Calculated properties

diamond-cubic Ge, lattice vacancy adjacent to F at an interstitial site (Vac_Ge–F_i), experimental lattice constant, charge state -1, C1 symmetry (close to Cs)
functional: r²SCAN
remark: the ground state's spin is unsure; another spin is lower in r2SCAN
F-Ge bond distance at the defect in the 64-site cell with one k-point: 1.803 angstrom
net spin magnetic moment: 2 Bohr magnetons